tetragonal Ag2GeTe4Zn (No. 82) by DFT (r2SCAN) => formation energy -0.22 eV per atom
manganese nickel nitride antiperovskite by DFT (r2SCAN) => formation energy -0.36 eV per atom
monoclinic Mo2O7Sr (No. 15) by DFT (r2SCAN) => formation energy -2.40 eV per atom
monoclinic Bi2F8Hg4O2Ta (No. 7) by r²SCAN+rVV10 => formation energy -2.10 eV per atom
orthorhombic hafnium monoboride (HfB) (No. 63) by DFT (r2SCAN) => formation energy -0.78 eV per atom; vs expt.: HfB (phase not stated): formation enthalpy = -47 kcal/mol (298 K)
triclinic Al2La8LuO24Sc5 (No. 2) by DFT (r2SCAN) => formation energy -3.74 eV per atom
cubic GaNbPt (No. 216) by DFT (r2SCAN) => formation energy -0.72 eV per atom
Th2S3-type titanium(III) oxide (No. 62) by DFT (r2SCAN) => formation energy -3.16 eV per atom; vs expt.: Ti2O3 (trigonal, R-3c): formation enthalpy = -1521 kJ/mol, or -3.153 eV/atom (298 K)
monoclinic aluminum niobate (No. 12) by hybrid DFT (HSE06) => formation energy -2.95 eV per atom
LiMgAsS4 (I-4) by DFT (r2SCAN) => formation energy -0.83 eV per atom
rhombohedral AgSbTe3 (No. 166) by r²SCAN+rVV10 => formation energy -0.02 eV per atom
tetragonal Al2CdP4Si (No. 121) by DFT (r2SCAN) => formation energy -0.52 eV per atom
HoCuO3 (P63cm) by r²SCAN+U => formation energy -2.29 eV per atom
tetragonal zinc silicon arsenide (ZnSiAs2) (No. 115) by hybrid DFT (HSE06) => formation energy -0.22 eV per atom; vs expt.: ZnSiAs2 (I-42d): formation enthalpy = -92.9 kJ/mol
Mg2SnO4 (Pbam) by DFT (r2SCAN) => formation energy -2.47 eV per atom
Na4GaAlTa2O10 (Pmc21) by DFT (r2SCAN) => formation energy -2.67 eV per atom